Calculated properties

1. a 3-atom Mo cluster on Mo(110), lowest flat-lying form: r²SCAN+rVV10 shortest Mo-Mo internuclear distance in the cluster 2.59 Å, d_min to surface Mo 2.41 Å, Σq_Bader over the cluster atoms -0.32 e, cluster net spin magnetic moment from Hirshfeld analysis 0.0 μB, metal–support adhesion energy of the whole cluster, with the free cluster held in its adsorbed shape (positive if bound) 12.14 eV